DFT results

## (101)-oriented InAlSb2 surface (space group I-42d, tetragonal), terminated by a half-occupied layer of Sb over In
r²SCAN+rVV10 results
offset of the empty surface band minimum below the bulk CBM: 0.22 eV
half the trace of the surface stress tensor (tensile positive): 1.4 N/m

## (010)-oriented Na2Cu2Si4O11 surface (space group P-1, triclinic), terminated by Na over O and Si
DFT (r2SCAN) results
offset of the empty surface band minimum below the bulk CBM: 0.63 eV
half the trace of the surface stress tensor (tensile positive): 0.7 N/m

## (01-12)-oriented rhombohedral K2Sn2O3 surface, terminated by a half-occupied layer of K2O over Sn2O2
DFT (r2SCAN) results
offset of the empty surface band minimum below the bulk CBM: 0.87 eV
half the trace of the surface stress tensor (tensile positive): 0.3 N/m

## (11-20)-oriented w-boron nitride surface (space group P63mc, hexagonal), terminated by BN over BN
DFT (r2SCAN) results
offset of the empty surface band minimum below the bulk CBM: 1.40 eV
half the trace of the surface stress tensor (tensile positive): -1.4 N/m

## (10-2)-oriented Tutton salt K2Ni(SO4)2·6H2O surface, terminated by a half-occupied layer of H over a half-occupied layer of H and H
r²SCAN+U results
offset of the empty surface band minimum below the bulk CBM: 0.21 eV
half the trace of the surface stress tensor (tensile positive): 0.4 N/m

## (001)-oriented Hf2N2S surface (space group Immm, orthorhombic), terminated by a half-occupied layer of S over Hf
DFT (r2SCAN) results
offset of the empty surface band minimum below the bulk CBM: 0.14 eV
half the trace of the surface stress tensor (tensile positive): -1.0 N/m

## (1-10)-oriented Te2O3F2 surface (space group P-1, triclinic), terminated by O over O and TeF
r²SCAN+rVV10 results
offset of the empty surface band minimum below the bulk CBM: 0.14 eV
half the trace of the surface stress tensor (tensile positive): -0.1 N/m

## (111)-oriented orthorhombic SrCuO2 surface, terminated by O over Cu
DFT (r2SCAN) results
offset of the empty surface band minimum below the bulk CBM: 0.48 eV
half the trace of the surface stress tensor (tensile positive): 1.3 N/m

## (11-20)-oriented ZnAlPSe surface (space group R3m, rhombohedral), terminated by ZnAlPSe over ZnAlPSe
DFT (r2SCAN) results
offset of the empty surface band minimum below the bulk CBM: 0.31 eV
half the trace of the surface stress tensor (tensile positive): 0.5 N/m

## (100)-oriented RuSi2 surface (space group Cmce, orthorhombic), terminated by Ru over 4 Si
DFT (r2SCAN) results
offset of the empty surface band minimum below the bulk CBM: 0.77 eV
half the trace of the surface stress tensor (tensile positive): 2.5 N/m

## BaTm2CoO5 (space group Pnma), (001) surface, ending in Co over 2 O
r²SCAN+U results
remark: 4f levels left out
offset of the empty surface band minimum below the bulk CBM: 0.74 eV
half the trace of the surface stress tensor (tensile positive): 0.1 N/m

## BeGeAs2 (space group I-42d), (110) surface, ending in As over BeGe
DFT (r2SCAN) results
offset of the empty surface band minimum below the bulk CBM: 0.47 eV
half the trace of the surface stress tensor (tensile positive): 0.6 N/m

## (10-1)-oriented SnRuTe surface (space group P21/c, monoclinic), terminated by Sn over Te
DFT (r2SCAN) results
offset of the empty surface band minimum below the bulk CBM: 0.16 eV
half the trace of the surface stress tensor (tensile positive): 0.8 N/m

## (11-24)-oriented Ba3(BO3)P surface (space group P63/mmc, hexagonal), terminated by O over Ba
DFT (r2SCAN) results
remark: The ionisation energy lies outside the usual range, so it may be wrong
offset of the empty surface band minimum below the bulk CBM: 0.81 eV
half the trace of the surface stress tensor (tensile positive): 0.0 N/m

## (10-10)-oriented lanthanum fluoride surface (space group P63cm, hexagonal), terminated by F over LaF, F and LaF3
DFT (r2SCAN) results
offset of the empty surface band minimum below the bulk CBM: 0.27 eV
half the trace of the surface stress tensor (tensile positive): 1.3 N/m

## (102)-oriented Al2AsP surface (space group I-42d, tetragonal), terminated by Al2AsP over Al2AsP
DFT (r2SCAN) results
offset of the empty surface band minimum below the bulk CBM: 0.43 eV
half the trace of the surface stress tensor (tensile positive): 0.6 N/m

## Cs2Fe(SO4)2·6H2O (space group P21/c), (10-2) surface, ending in H (out of OH) over O, 2 H, H, O (out of OH) and OH
r²SCAN+U results
offset of the empty surface band minimum below the bulk CBM: 0.48 eV
half the trace of the surface stress tensor (tensile positive): 0.3 N/m

## (210)-oriented Ca3AsN surface (space group Pm-3m, cubic), terminated by a half-occupied layer of CaAs over Ca2N
DFT (r2SCAN) results
offset of the empty surface band minimum below the bulk CBM: 0.33 eV
half the trace of the surface stress tensor (tensile positive): 0.4 N/m

## (001)-oriented BaIr2Si9 surface (space group C2/c, monoclinic), terminated by Si over 2 Si
DFT (r2SCAN) results
offset of the empty surface band minimum below the bulk CBM: 0.17 eV
half the trace of the surface stress tensor (tensile positive): 0.0 N/m

## (111)-oriented bismuth nickel manganese oxide surface (space group C2/c, monoclinic), terminated by O (out of Bi2O2) over Bi2O (out of Bi2O2) and O
r²SCAN+U results
offset of the empty surface band minimum below the bulk CBM: 0.19 eV
half the trace of the surface stress tensor (tensile positive): 1.4 N/m

## (10-1)-oriented Ba2ZnO3 surface (space group C2/c, monoclinic), terminated by BaZn over BaO2
DFT (r2SCAN) results
offset of the empty surface band minimum below the bulk CBM: 0.70 eV
half the trace of the surface stress tensor (tensile positive): 0.6 N/m

## (010)-oriented Y2SiO4S surface (space group Pbcm, orthorhombic), terminated by Y over 2 O
DFT (r2SCAN) results
offset of the empty surface band minimum below the bulk CBM: 0.59 eV
half the trace of the surface stress tensor (tensile positive): -2.6 N/m

## Zn2Sn2AsP3 (space group C2), (100) surface, ending in half a plane of P over ZnSn
DFT (r2SCAN) results
offset of the empty surface band minimum below the bulk CBM: 0.27 eV
half the trace of the surface stress tensor (tensile positive): 0.9 N/m

## (001)-oriented Na4UO5 surface (space group I4/m, tetragonal), terminated by Na4UO5 over Na4UO5
DFT (r2SCAN) results
offset of the empty surface band minimum below the bulk CBM: 0.25 eV
half the trace of the surface stress tensor (tensile positive): 1.1 N/m